{"formula": "CdMnCl4", "case": "two-dimensional crystal", "xc": "PBE", "IP [eV]": 6.20}
{"formula": "SnSi3", "sg": "P3m1", "case": "(11-20) surface, 8.0 Å film, hydrogen-capped", "xc": "HSE06", "IP [eV]": 5.14}